First-principles data

With r²SCAN, we obtain for Hf3 In1 N4 Zr2 in #8 a crystallographic density Dx of 10.26 g cm⁻³, a mean nearest-neighbour distance of 2.244 Å, a length of lattice vector a of 13.75 Å, a b-axis length of 3.266 Å, a unit-cell parameter c of 6.600 Å and a ∠(a, c) of the conventional cell of 103.9 °.